LDA on r²SCAN+rVV10 geometries gives an unsupported 6-cation-layer HfO2 (101) slab cleaved from the tetragonal P42/nmc phase (indexed on a 3.6 × 3.6 × 5.2 Å cell, bare, doped with 1 La for Hf and 1 interstitial H per 45 Å² cell, dopants in the outermost cation layer) (remark: not checked against measurements; the doped film is only metastable) a solution energy (taking up hexagonal La2O3 and H2O and giving off monoclinic HfO2) of -2.657 eV per La and a change on doping in the vacuum-level step (face near the dopants minus far face) of -1.30 eV.